At the r2SCANh level, ordered AuGaTe0.5Se1.5 (C2) (remark: doubtful: it includes the strain energy of another functional's geometry) shows a mixing enthalpy with respect to I-42d AuGaTe2 and I-42d AuGaSe2 of -3.844 meV atom⁻¹.